DFT results

When cubic MgAl3 (Pm-3m) is calculated with HSE06, the mean atomic volume is 18 Å^3/atom.